DFT results

Within rev-vdW-DF2, bilayer WSSe at the midpoint between AbA/BcB and AbA/CaC stacking (bottom layer Se-W-S, top layer S-W-Se, read upward) (compressed along the stacking direction at 8 GPa, stacking written bottom first, anions in caps) (remark: not checked against measurements; sensitive to the choice of valence shells) is found to have a generalised stacking-fault enthalpy measured from the AbA BcB registry of 61.43 meV per unit cell and a spacing of the atomic planes bounding the van der Waals gap of 2.617 Å.
Within r2SCAN+rVV10, a bilayer of MoSSe (Se-Mo-S from the bottom) on MoSSe (S-Mo-Se from the bottom) with its upper layer shifted 5/12 of the cell's long diagonal from AbA AbA stacking (under a vertical pressure of 2 GPa, sites lettered from the bottom, anions in capitals, AbA BcB is at 1/3) (remark: not checked against measurements) is found to have a generalised stacking-fault enthalpy measured from the AbA BcB registry of 13.65 meV per unit cell, a spacing of the atomic planes bounding the van der Waals gap of 3.140 Å and a potential step (top vacuum minus bottom vacuum) of -37.7 mV.